DFT results

Task: estimate the GGA-PBE result for Lu<sub>3</sub>ScGa<sub>2</sub>Al<sub>2</sub>O<sub>12</sub> in R3, #146 (remark: doubtful: the cell and its end members may not have kept one structure).
Answer: energy of mixing from Lu2GaAlO6 and Sc2GaAlO6 in the R3 structure 4.569 meV/atom